First-principles data

compound  symmetry  system  functional  remark  result
wurtzite GaN  P63mc  B on Ga's site next to P on N's site, in its lowest form at each charge  DFT (r2SCAN)  not checked against measurements  relaxation volume in charge state 0 1.5 Å3; dE_f/dε for biaxial strain in the (001) plane, tension positive, q = 0 -31 meV/%; strain derivative of the defect formation energy for uniaxial stress along [100] (tensile strain positive), charge state 0, minimum over defect orientations -27 meV/%; highest slope of formation energy vs. tensile strain among defect orientations, uniaxial stress along [100], charge 0 22 meV/%
periclase (MgO)  -  magnesium divacancy, charge-state-specific ground-state geometry  HSEsol  not checked against measurements  relaxation volume ΔV_rel of the -2 charge state, Fermi energy at the valence band edge 6.5 Å3; defect relaxation volume in charge state -2 at EF = E_CBM -13.8 Å3